Simulation summary

| Formula | Symmetry | System | Method | Result | experiment |
|---|---|---|---|---|---|
| Y3C2 | P-3m1 | - | optB86b-vdW | calculated density 4.71 g cm⁻³; decomposition energy ΔEd (compound minus competing phases) 10 meV/atom; electronic density of states at the Fermi level N(EF) 0.45 per eV per atom | - |
| orthorhombic K2ZnO2 | Ibam | - | r2SCAN | calculated density 3.49 g cm⁻³; decomposition energy ΔEd (compound minus competing phases) -18 meV/atom; cohesive energy 3.25 eV atom⁻¹ | density 3.36 g/cm³ (single crystal, directly measured, not X-ray) |
| monoclinic SrNiPdBi2 | P21/m | - | r2SCAN | calculated density 9.33 g cm⁻³; decomposition energy ΔEd (compound minus competing phases) 45 meV/atom; cohesive energy 3.51 eV atom⁻¹; electronic density of states at the Fermi level N(EF) 0.48 per eV per atom | - |
| cubic Ba2MnTeO6 | Fm-3m | - | r2SCAN | calculated density 6.62 g cm⁻³; decomposition energy ΔEd (compound minus competing phases) 36 meV/atom; cohesive energy 4.98 eV atom⁻¹ | - |
| rhombohedral TiVH4 | R-3m | - | r2SCAN | calculated density 4.18 g cm⁻³; decomposition energy ΔEd (compound minus competing phases) 19 meV/atom; cohesive energy 3.51 eV atom⁻¹; electronic density of states at the Fermi level N(EF) 0.40 per eV per atom | - |
| hexagonal LiScO2 | P63/mmc | - | r2SCAN | calculated density 3.48 g cm⁻³; cohesive energy 5.83 eV atom⁻¹ | - |
| Cu2NiTeO6 | Ibca | - | r2SCAN+U+rVV10 | calculated density 6.30 g cm⁻³; decomposition energy ΔEd (compound minus competing phases) 14 meV/atom | - |
| orthorhombic Na4LiH5 | Immm | - | r2SCAN | calculated density 1.36 g cm⁻³; decomposition energy ΔEd (compound minus competing phases) 27 meV/atom; cohesive energy 2.05 eV atom⁻¹ | - |
| tetragonal In2BiP | I-42d | - | HSE06 | calculated density 6.22 g cm⁻³; decomposition energy ΔEd (compound minus competing phases) 45 meV/atom | - |
| rhombohedral Rb6Au2Se | R-3m | - | r2SCAN+rVV10 | calculated density 3.86 g cm⁻³; decomposition energy ΔEd (compound minus competing phases) 86 meV/atom; cohesive energy 2.16 eV atom⁻¹; electronic density of states at the Fermi level N(EF) 0.37 per eV per atom | - |
| monoclinic YMoN3 | C2/c | - | r2SCAN | calculated density 5.06 g cm⁻³; decomposition energy ΔEd (compound minus competing phases) -63 meV/atom; cohesive energy 5.94 eV atom⁻¹ | - |
| orthorhombic LiPbCl3 | Cmcm | - | r2SCAN+rVV10 | calculated density 4.83 g cm⁻³; decomposition energy ΔEd (compound minus competing phases) 9 meV/atom; cohesive energy 3.45 eV atom⁻¹ | - |
| cubic Ni2HfSi | Fm-3m | - | r2SCAN | calculated density 10.30 g cm⁻³; decomposition energy ΔEd (compound minus competing phases) 216 meV/atom; cohesive energy 5.69 eV atom⁻¹; electronic density of states at the Fermi level N(EF) 0.44 per eV per atom | - |
| orthorhombic Mn2Pd5Zn | Pbam | - | r2SCAN | calculated density 10.05 g cm⁻³; decomposition energy ΔEd (compound minus competing phases) -10 meV/atom; cohesive energy 4.06 eV atom⁻¹; electronic density of states at the Fermi level N(EF) 0.24 per eV per atom | - |
| trigonal FeTi3S6 | P-31c | - | r2SCAN | calculated density 3.61 g cm⁻³; decomposition energy ΔEd (compound minus competing phases) 52 meV/atom; cohesive energy 4.99 eV atom⁻¹; electronic density of states at the Fermi level N(EF) 0.12 per eV per atom | - |
| monoclinic RbAlP | C2/m | - | r2SCAN | calculated density 3.07 g cm⁻³; decomposition energy ΔEd (compound minus competing phases) 58 meV/atom; cohesive energy 3.16 eV atom⁻¹ | - |
| orthorhombic LaRhGe2 | Cmcm | - | r2SCAN+rVV10 | calculated density 7.85 g cm⁻³; decomposition energy ΔEd (compound minus competing phases) -10 meV/atom; cohesive energy 5.49 eV atom⁻¹; electronic density of states at the Fermi level N(EF) 0.44 per eV per atom | - |
| orthorhombic Li2CuO2 | Immm | - | r2SCAN+U | calculated density 3.74 g cm⁻³; decomposition energy ΔEd (compound minus competing phases) -48 meV/atom | density 3.68 g/cm³ (single crystal, X-ray diffraction) |
| rhombohedral MgZr3Fe8 | R3m | - | r2SCAN | calculated density 7.08 g cm⁻³; decomposition energy ΔEd (compound minus competing phases) 27 meV/atom; cohesive energy 4.80 eV atom⁻¹; electronic density of states at the Fermi level N(EF) 0.49 per eV per atom | - |
| Cr3B2 | P4/mbm | no spin | r2SCAN | calculated density 6.71 g cm⁻³; cohesive energy 4.87 eV atom⁻¹; electronic density of states at the Fermi level N(EF) 0.719 per eV per atom | Cr3B2 (phase not stated): density 6.1 g/cm³ |
| W2C | Pbcn | - | PBEsol | calculated density 17.09 g cm⁻³; decomposition energy ΔEd (compound minus competing phases) 66 meV/atom; electronic density of states at the Fermi level N(EF) 0.47 per eV per atom | W2C (hexagonal close-packed, P63/mmc): density 17.2 g/cm³ (given as specific gravity) |
| Th3SiBi2 | P-3m1 | - | PBEsol | calculated density 10.27 g cm⁻³; decomposition energy ΔEd (compound minus competing phases) 51 meV/atom; electronic density of states at the Fermi level N(EF) 0.57 per eV per atom | - |
| cubic La2CoH6 | Fm-3m | - | r2SCAN | calculated density 5.74 g cm⁻³; decomposition energy ΔEd (compound minus competing phases) 59 meV/atom; cohesive energy 3.51 eV atom⁻¹; electronic density of states at the Fermi level N(EF) 0.34 per eV per atom | - |
| MnSn | P6/mmm | - | r2SCAN | calculated density 7.18 g cm⁻³; decomposition energy ΔEd (compound minus competing phases) 10 meV/atom; cohesive energy 3.29 eV atom⁻¹; electronic density of states at the Fermi level N(EF) 0.41 per eV per atom | - |